Within r²SCAN+rVV10, a surface Ti atom (bonded to 5 N, and to F of the adsorbate; 0.1 Å above the adsorbate-free surface's top heavy atom) beside reacted hexafluoroacetylacetone (enol) (split into C5H2F5O2 (on Ti) and F (on Ti)) on bare TiN(100) (coverage 0.86 per nm²) (remark: other products may be lower) is found to have a minimum bond distance r_min(Ti–N) of 2.11 angstrom, a longest Ti–N bond length of 2.25 angstrom and a bond length between surface Ti and adsorbate F of 1.82 angstrom.
A freestanding 3.1-nm-thick (111)-oriented thin film of Cu in Fm-3m (15 atomic layers, with 9 F atoms/nm² adsorbed in an ordered layer on the top face) was studied in r²SCAN, where its adsorbate height h_F measured from the film's topmost atom equals 1.33 angstrom and its shortest F(ads)–Cu interatomic distance equals 1.95 angstrom.
an O vacancy in an Mo(110)/amorphous SiO2/Mo(110) stack with 1.8 more O per nm² (9.2 Å from the electrode's outer plane at interface 1, in the amorphous SiO2, at a site bonded to 2 Si, 8.9×10¹³ per cm²) was studied in LAK (remark: one site in one model), where its charge state at the electrode Fermi level equals 0.00 e and its number of electrons transferred from the defect to the electrode (Bader) equals -0.01.
A metal with a share of the trapped electrons at interstitial H (charge -1; with two electrons trapped on metals) in amorphous In-Ga oxide (In:Ga = 2:1) was studied in LAK ΔSCF on r²SCAN geometries (remark: not checked against measurements; a learned potential made the glass; some sites may ionize in a larger cell; some sites aren't minima in HSE06; some sites include a lasting rearrangement of the glass; most sites are probably less stable than at charge +1), where its intersite spread in the chemical shift of the In 3d photoelectron binding energy (1σ, restricted to the 11 sites where that atom is In) equals 0.29 eV.
The reaction Hf(NMe2)4 → C8H23HfN4* + H* (by C-H scission; Hf(NMe2)4 = tetrakis(dimethylamido)hafnium) at a full inhibitor layer of pyridine (bound by pyridine → C5H4N* + ½ H2; 4.7 per nm²), less one molecule per cell, on clean W(110) surface (1.48 nm² cell, gas at 10 Pa) was studied in transition-state theory on rev-vdW-DF2//r²SCAN+rVV10 (remark: not checked against measurements; the inhibitors move aside, over an unknown barrier; with estimated vibrations), where its Arrhenius Ea of the reaction from the adsorbed state at 250 °C equals 1.29 eV, its log10 of the first-order rate constant for reaction of the adsorbed species, in s⁻¹, at 250 °C equals -3.9, its base-10 logarithm of the reverse rate coefficient in s⁻¹ at 250 °C equals 10.3 and its log10 γ (γ = reaction probability per collision) at 250 °C equals -15.3.
Within LAK on r²SCAN geometries, an O atom (neighbours Ga at 1.82 Å (which has 3 O), Ga at 1.87 Å (4 O), Ga at 1.99 Å (5 O); 3.69 Å from the defect) at interstitial H (charge 0; as a hydroxyl; nearest metals Ga at 2.2 Å, Ga at 2.6 Å, Ga at 2.7 Å, Ga at 2.7 Å and Ga at 2.7 Å) in amorphous Ga2O3 (remark: not checked against measurements; a learned potential made the glass; this form is never the stable one in HSE06) is found to have a ¹⁷O isotropic hyperfine coupling constant of -67.1 MHz, a smallest-magnitude principal value of the ¹⁷O hyperfine tensor of -56.1 MHz, a principal ¹⁷O hyperfine coupling constant of intermediate magnitude of -56.5 MHz and a principal value of A(¹⁷O) with the largest magnitude of -88.7 MHz.
Within HSE06-D3(BJ)//r²SCAN+rVV10, the reaction AsH2C(CH3)3(g) → AsHC(CH3)3* + H* (dissociative adsorption) at two bonded surface atoms (bare Si and bare Si) on Si(110) with H termination away from the reaction site (1.25 nm² cell) (remark: not checked against measurements) is found to have an adsorption energy before reaction (negative if bound) of -1.49 eV, an energy of reaction, from isolated reactants to product of -2.43 eV and a reaction energy at the most stable site found, from separated reactants to product of -2.85 eV.
Within a mean-field microkinetic model on RPBE//rev-vdW-DF2 (worse than guessing on published processes), thermal ALD of Ru on Ru(0001) from Ru(CH3)Cp(CO)2, then HCOOH (doses: 10 Pa for 2 s then 100 Pa for 10 s, with 5 s purges) (remark: this model missed its lab check; the model has no sink for the precursor's carbon, so any that stays limits growth; no growth of Ru, with solid C favoured; that may be false, as this functional puts deposition too far uphill) is found to have a net growth per cycle (GPC) of Ru at 200 °C of 0.00 atoms/nm² and a net growth per cycle (GPC) of Ru at 300 °C of 0.00 atoms/nm².
Within ωB97X-D3(BJ), gaseous Mo(O)Me⁺ (triplet, cation of: methyloxomolybdenum) is found to have a zero-point vibrational energy of 1.019 eV, a lowest harmonic vibrational frequency of 36 cm-1 and a highest harmonic vibrational frequency of 3167 cm-1.
a neutral B atom interacting with a neutral Pd atom in vacuum (lowest electronic state found, relative to the separate atoms) was studied in scalar-relativistic CCSD(T) (remark: not checked against measurements), where its interatomic potential at 0.125 Å equals 10506.5 eV, its interatomic potential at 0.15 Å equals 7617.6 eV, its interatomic potential at 0.2 Å equals 4503.9 eV, its interatomic potential at 0.25 Å equals 2873.8 eV, its interatomic potential at 0.3 Å equals 1890.4 eV and its interatomic potential at 0.35 Å equals 1283.7 eV.
The band of the symmetric N-H stretch of NH2 bonded to Si (2 modes per cell) at the reacting site after the step N-MoF5* + NH3 → N-MoF4(NH2)* + HF (earlier: MoF6 binds at N-H and loses F as HF; one surface proton had also moved) on β-Si3N4(0001) with 6.0 NH2 and 6.0 NH per nm² (1.5 nm² cell) was studied in rev-vdW-DF2 (remark: the product may have lower forms), where its mean bond length ⟨r⟩ of the stretching bonds equals 1.021 angstrom.
Within HSE06 on r²SCAN geometries, a Zn atom (bonded to 4 O; 3.72 Å from the defect) at interstitial H (charge -1; as H on metal; nearest metals In at 1.9 Å, In at 1.9 Å, Ga at 3.2 Å, Ga at 3.2 Å and Zn at 3.3 Å) in low-density non-crystalline InGaZnO4 (mass density 4.75 g/cm³) (remark: such values missed their lab check; a learned potential made the glass; usually not the lowest form at this charge; includes a lasting rearrangement of the glass) is found to have a ⁶⁷Zn NMR quadrupolar coupling parameter C_Q of -28.0 MHz.
wurtzite AlN alloyed with Ca and Hf at 12.5% and 12.5% of the cation sites, respectively (stress-free, one quasi-random Al36Ca6Hf6N48 cell) was studied in r²SCAN+rVV10, where its average QTAIM atomic charge of Al equals 2.49 e, its average QTAIM atomic charge of Hf equals 2.31 e, its average QTAIM atomic charge of Ca equals 1.43 e and its average QTAIM atomic charge of N equals -2.34 e.
The reaction Sc* + 3 F* + Hacac(g) → Sc vacancy + ScF2(acac)(g) + HF(g) at a top Sc atom (originally bonded to 5 F) on ScF3(100) surface at its five-coordinated site (1.62 nm² cell) was studied in HSE06-D3(BJ)//r²SCAN+rVV10 (remark: r2SCAN+rVV10 missed its lab check on which materials etch; the vacancy's form may be peculiar to r2SCAN+rVV10), where its overall reaction energy, normalised to the number of atoms removed equals 4.90 eV.
gaseous PdO(OH)⁻ (triplet, anion of: hydroxooxopalladium) was studied in ωB97X-D3(BJ), where its distance from the Pd centre to the nearest ligand O atom equals 1.792 angstrom, its maximum centre-to-ligand Pd–O distance equals 1.989 angstrom and its O–Pd–O interatomic angle equals 180 deg.
Ag2Na in Fd-3m (r2SCAN structure) was studied in HSE06, where its Fermi velocity averaged over the Fermi surface equals 11.6 ×10⁵ m/s.
Within PBE0-D3(BJ)/SMD//B3LYP-D4, the cleavage of the Hf–O bond by aqueous OH⁻ in the Hf(OH)3-OHf(OH)3 cluster model of HfO2 (4 further explicit waters, etchant at 1 mol/L, hydrolysis) (remark: this method missed its lab check; the metal has fewer neighbors than in many solids, so may react far more easily than its film; the metal may hold too few waters; ωB97M-V's barriers on metals are below measured ones; forms with a further bridge, which can be much lower, were left out) is found to have a ΔG‡ at 25 °C (maximum rise in G from the reactants or any prior minimum) of 44.9 kJ mol⁻¹ and a log10(k_Eyring/s⁻¹) per bond at 25 °C with 1 mol/L etchant of 4.9.
Within CCSD(T)//ωB97X-D3(BJ), the gas-phase dissociative ionization e⁻ + MoFCl4 → MoCl4 + F⁺ + 2 e⁻ (remark: not checked against measurements; some of this molecule's thresholds have a large triples correction) is found to have a thermodynamic threshold energy at 0 K of 20.65 eV.
Within one-shot HSE06 on r²SCAN+rVV10 orbitals and geometries, a substrate-free Hf0.5Zr0.5O2 film with a thickness of 5 cation layers, cut parallel to the (101) plane of the polar Pca21 crystal (polar axis c, Hf and Zr in alternate planes, bare) (remark: not checked against measurements; it may have no barrier to the lower form; only metastable; the k-mesh can miss a band edge) is found to have an electron affinity of the P+ face measured from the bulk EC of 1.27 eV and an Eea relative to the bulk conduction-band edge (negatively polarised face) of 2.30 eV.
Within r²SCAN+rVV10, the polar Pca2₁ phase of Hf0.5Zr0.5O2 with 9.38 cat.% Cd and compensating vacancies on 4.69% of O sites (stress-free, one quasi-random Zr15Hf14Cd3O61 cell) (remark: the polar phase is strongly distorted; a more distorted form of the stress-free polar phase is lower) is found to have a volumetric mass density of 7.935 g/cm3 and an ω_eff of the polar phonons of 261 cm-1.
oxygen vacancy near the a-HfO2/a-InGaZnO4 interface (0.5 Å into the amorphous InGaZnO4 from interface 2, total charge 0, reaction: the O vacancy + H2 → 2 H on its cations) was studied in r²SCAN (remark: one path at one site in one model; the H2 is bound to the site; not checked against measurements), where its energy of the transition state with respect to the neutral site plus free H2 equals 1.19 eV and its EFS relative to neutral site + H2(g) equals 0.56 eV.
Within HSE06, the As-H pair (As_Si–H_i) in alpha-quartz SiO2 (charge +1, spin 1/2, about C1 symmetry, nucleus: Si with 4 O at 1.60 to 1.65 Å, 3.19 Å from the atom with the most spin) (remark: this charge is never the stable one) is found to have a N↑ − N↓ in the atom's Voronoi cell of 0.005 electrons, a local s-channel spin population (PAW-sphere projection) of 0.002 electrons, a local p-channel spin population (PAW-sphere projection) of 0.003 electrons and a d contribution to the site's PAW-sphere spin magnetisation of 0.001 electrons.
Ni substituting for Al at the (111) superlattice intrinsic stacking fault (SISF) in ScAl3 in Pm-3m (with a shift of 1/3[-1-12]) was studied in PBEsol on r²SCAN geometries (remark: not checked against measurements; the reference site may not be converged), where its segregation energy at the site closest to the fault plane (negative = bound) equals -0.210 eV.
Within B3LYP-D4/C-PCM with no outer waters, the uncharged aqueous species [Zr(C6H5O7)(OH)(H2O)4] (square antiprismatic, singlet, ligand bound by 1 alcohol O and 2 carboxyl O, protonated at carboxyl O; ligand, in any protonation state: citrate) is found to have a bond length from Zr to the ligand's alcohol O of 2.053 Å, a bond distance from zirconium to the nearest carboxyl oxygen of the ligand of 2.202 angstrom, a max r(Zr–O) for bound carboxyl O of 2.219 angstrom, a Zr–O(hydroxide) bond distance of 2.040 angstrom, a shortest Zr–OH2 bond length of 2.310 angstrom and a largest Zr–Ow bond distance of 2.380 angstrom.